Computed values

At the vdW-DF2 level, Ti(OMe)4 adsorbed on bare Rh(111) (molecular adsorption, coverage 1.01 nm⁻²) (remark: the same calculation in r2SCAN+rVV10 missed its lab check; counts from the monomer, though the vapour can be largely dimers) shows an electronic adsorption energy ΔE_ads, exothermic negative of -1.17 eV. According to r²SCAN+rVV10, ZrO₂ in the tetragonal P42/nmc phase (epitaxial constraint: polar phase (101), biaxial strain +3%, orientation chosen by lowest energy for this phase) (remark: the tetragonal cell is distorted, and is tetragonal only on average) has an average volume per cation of 34.51 Å^3 and a σin-plane, mean (+ tensile, − compressive) of 3.7 GPa.